Simulation summary

When a Zn atom (bonded to 4 O; 3.20 Å from the defect) at interstitial H (charge -1; as H on metal; nearest metals Ga at 1.6 Å, Zn at 2.1 Å, In at 2.7 Å, Zn at 3.2 Å and Ga at 3.3 Å) in non-crystalline In–Ga–Zn oxide with [In]:[Ga]:[Zn] = 1:3:6 is calculated with HSE06 on r²SCAN geometries (remark: such values missed their lab check; a learned potential made the glass; usually not the lowest form at this charge; includes a lasting rearrangement of the glass; the sign means little, as η is near 1), the ⁶⁷Zn NQCC (C_Q) is -20.8 MHz.